When CsAlS2 (cesium aluminum sulfide) (C2/c, #15) is calculated with DD-RSH-CAM with spin-orbit coupling, the computed DD-RSH-CAM Eg(min. direct) − Eg(fundamental) is 0.00 eV.
When CaAgPb2O6 (Cmmm) is calculated with r²SCAN, the E_form is -1.30 eV/atom.
We ran r²SCAN on LiSr2ReO6 (R-3) and found that its computed Kane energy at the minimum direct band gap is 0.00 eV.
We ran r2SCAN, from the optical spectrum on Chevrel-phase HgMo6S8 and found that its plasma frequency of the Drude term is 1.72 eV.
We ran r²SCAN on BaZnSn intermetallic (P6_3/mmc, #194) and found that its density is 5.61 g cm⁻³, its energy relative to the most stable decomposition products is -27 meV per atom, its energy of cohesion is 2.87 eV/atom and its electronic density of states at the Fermi level N(EF) is 0.16 per eV per atom.
When Cs2Mo3As3 (cesium molybdenum arsenide) (P-6m2, #187) is calculated with a learned potential, quasi-harmonic to first order, on a structure that the potential relaxed and DFT didn't, the thermal expansion coefficient along the c axis at 300 K from a machine-learned potential is 10.8 10⁻⁶/K.
When SrRh2BP (I4mm, #107) is calculated with r2SCAN+rVV10, the density is 6.63 g cm⁻³, the energy relative to the most stable decomposition products is 26 meV per atom, the energy of cohesion is 5.53 eV/atom and the electronic density of states at the Fermi level N(EF) is 0.25 per eV per atom.
When KBeBO3 (P2_1, #4) is calculated with r2SCAN+rVV10, the static relative permittivity is 5.5.
We ran r2SCAN, Reuss's bound at 300 K on SrSiF6 (R-3m, #166) and found that its r2SCAN Reuss-averaged bulk modulus at 300 K is 62 GPa.
We ran r2SCANh on SrHgSn intermetallic (P6_3mc, #186) and found that its E_form is -0.65 eV/atom.
We ran r²SCAN on ZrGa2 intermetallic (Cmmm, #65) and found that its density is 7.20 g cm⁻³, its energy relative to the most stable decomposition products is 26 meV per atom, its energy of cohesion is 4.40 eV/atom and its electronic density of states at the Fermi level N(EF) is 0.29 per eV per atom.
We ran r²SCAN on AgSeS (Pmn2_1, #31) and found that its charge-current spin polarization Pj (majority spin positive) is 0.0 %.
We ran GGA-PBEsol on CaTh2N2F4 (I4/mmm) (temperature: 300) and found that its largest principal value of the PBEsol BTE lattice thermal conductivity tensor at 300 K is 7.07 W m⁻¹ K⁻¹, its PBEsol Boltzmann-transport lattice thermal conductivity κl along the lowest-κ direction at 300 K is 1.86 W m⁻¹ K⁻¹, its ratio of κph in the most conductive direction to that in the least conductive (300 K, Boltzmann equation, PBEsol) is 3.81, its average lattice thermal conductivity of the isotopically pure crystal at 300 K (BTE, PBEsol) is 5.34 W m⁻¹ K⁻¹, its mean relative phonon linewidth at 300 K (BTE, PBEsol) is 3.5 % and its relative contribution of phonon coherences to the lattice thermal conductivity at 300 K (BTE, PBEsol) is 8 %.
When KAuI2 (potassium gold iodide) (P4/mbm, #127) is calculated with GGA-PBEsol, the density is 5.26 g cm⁻³.
When Na6Li2Hg (I4/mmm) is calculated with r²SCAN, the integrated solar absorptance A_sol of an optically flat surface is 8 %, the LSPR quality factor −ε′/ε″ (λ = 555 nm) is 5.78, the optical reflectance for 555 nm light is 90 %, the luminous transmittance in daylight (10 nm film) is 70 %, the reflectance contrast between polarisations at 555 nm is 2 points and the intermediate-to-maximum principal plasma frequency ratio is 1.
When K3Ba5Cu10Te16 (potassium barium copper telluride) (P4mm, #99) (wavelength: 555, thickness: 200) is calculated with r²SCAN, the lowest plasma energy ħω_p over all polarisations is 0.03 eV, the intermediate-to-maximum principal plasma frequency ratio is 1, the optical transmission window width above the lowest-energy plasmon is 0.00 eV, the optical reflectance for 555 nm light is 23 %, the LSPR quality factor −ε′/ε″ (λ = 555 nm) is 0.00 and the CIELAB L* is 55.
When Na4O(NO2)2 (Fmmm, #69) is calculated with r2SCAN+rVV10, the E_form is -1.05 eV/atom.
When CaHg2B6O12 (P-1, #2) is calculated with HSE, the electronic part of the relative permittivity (εel) is 2.76.
We ran r2SCAN+rVV10 on CaPdN (calcium palladium nitride) (P4/mmm, #123) and found that its V/N is 16.1 A^3/atom.
When AgAlTe2 (silver aluminum telluride) (P-4m2, #115) is calculated with r²SCAN, the density is 5.27 g cm⁻³, the energy relative to the most stable decomposition products is 30 meV per atom and the energy of cohesion is 3.16 eV/atom.
We ran r²SCAN on CaGaSi (calcium gallium silicide) (P-6m2, #187) and found that its integrated solar absorptance A_sol of an optically flat surface is 54 %, its LSPR quality factor −ε′/ε″ (λ = 250 nm) is 0.55, its optical reflectance for 250 nm light is 54 % and its luminous transmittance in daylight (10 nm film) is 43 %.
We ran r²SCAN on ordered Hf0.75Zr0.25N (Pm-3m, #221) and found that its net spin moment is 0.00 μB/atom.
When La2AcTl intermetallic (P4_2/mmc, #131) is calculated with r2SCAN+rVV10, the V/N is 33.7 A^3/atom.
When YBiO2Se (I4mm) is calculated with r²SCAN (remark: without LO-TO splitting), the ω_max(Γ) is 492 cm-1.